Simulation summary

Pd5Pt7Al4 in Amm2
functional: r2SCAN meta-GGA
remark: doubtful: it includes the strain energy of another functional's geometry
energy of mixing ΔE_mix (reference states: Pt3Al and Pd3Al, both in space group P4/mbm): -8.914 meV per atom